Computed values

Q: What does PET-MAD-S 1.6 (machine-learned potential) give for the (11-20) surface of CuMgP in P6_3mc, #186 (d_slab = 7.9 Å)?
A: The surface energy is 1.0 J/m².

Task: estimate the PET-OMat-S (machine-learned potential) result for the (101) surface of MgTi in P4/nmm (10.9 Å film).
Answer: surface energy 1.2 J/m²

Q: What does MACE-MPA-0 (machine-learned potential) give for the (110) surface of BiSn2Ga in I-42d, #122 (d_slab = 4.5 Å)?
A: The surface energy is 0.3 J/m².

Task: estimate the rMS-RPBEl result for the (101) surface of Rh2BaB2 in I4/mmm, #139 (d_slab = 11.0 Å) (remark: doubtful: it includes the strain energy of another functional's geometry).
Answer: surface energy 1.4 J/m²

Q: What does r2SCAN meta-GGA give for the (001) surface of AlCuNi in Cmcm, #63 (d_slab = 9.5 Å)?
A: The surface energy is 2.0 J/m².

Q: What does HSE12 give for the (100) surface of Al6AsSb5 in C2, #5 (d_slab = 19.3 Å) (remark: doubtful: it includes the strain energy of another functional's geometry)?
A: The surface energy is 0.6 J/m².

Task: estimate the PET-OMAD-S (machine-learned potential) result for the (110) surface of Al2SiTe in I-42d, #122 (d_slab = 6.3 Å).
Answer: surface energy 0.7 J/m²

Task: estimate the r²SCAN+D3(BJ)-ATM+SOC result for the (100) surface of AlGaAu2Ba in I-4m2, #119 (d_slab = 6.7 Å).
Answer: surface energy 1.0 J/m²

Q: What does r2SCAN meta-GGA give for the (001) surface of AgAu5Pd6 in P2/m, #10 (d_slab = 20.6 Å)?
A: The surface energy is 1.2 J/m².

Q: What does r2SCAN meta-GGA give for the (10-10) surface of Pd2PtY3Mg3 in P-62m, #189 (d_slab = 12.6 Å)?
A: The surface energy is 1.2 J/m².

Task: estimate the r2SCAN meta-GGA result for the (100) surface of Sn2GeSiO8 in Imm2, #44 (d_slab = 9.7 Å).
Answer: surface energy 1.1 J/m²

Q: What does DFT (PBEsol) give for the (010) surface of TaYN2O in Pmc2_1, #26 (d_slab = 18.4 Å)?
A: The surface energy is 0.9 J/m².